MgSc2Se [R-3m, No. 166], (11-20) slab, 3.6 Å thick film
functional: r²SCAN+D3(BJ)-ATM
density of states N(E) averaged over approximately EF ± 0.2 eV: 1.392 states/eV per atom

anticotunnite cesium sulfide, (010) slab, 13.2 Å thick film
functional: HSE06
calculated VBM–CBM gap: 2.25 eV

PdCuIn4 [I422, No. 97], gold substitutional on palladium (AuPd), x_Au = 25%
functional: r2SCAN
lattice parameter a: 6.704 Å
c-axis lattice parameter: 5.373 Å
⟨d⟩ from the doped site to its 10 NNs: 2.864 Å
lattice volume change on a per-atom basis: 1.159 %

ordered Sn0.8Ge0.2Te [I4, No. 79], (100) slab, 14.7 Å thick film
functional: r2SCAN
E_vac − E_VBM: 4.49 eV

Ta8Pt [I4/mmm, No. 139], (100) slab, 19.2 Å thick film
functional: PBEsol
γ_surf: 3.40 J m-2

Fe2HfSi2 [Pbcm, No. 57]
functional: PBEsol+SOC
net magnetization: 0.18 Bohr magnetons per atom

Ta4Ga2N [Pbam, No. 55]
functional: PET-MAD-S 1.6 (machine-learned potential)
E_f: -0.53 eV/atom

TiCo [Pm-3m, No. 221], vanadium substitutional on cobalt, 1/16 substitution
functional: r2SCAN
density of states N(E) averaged over approximately EF ± 0.4 eV: 0.655 states/eV per atom
spin polarization ratio near the Fermi energy: 57.40 %
highest spin magnetic moment among all atomic sites: 1.303 Bohr magnetons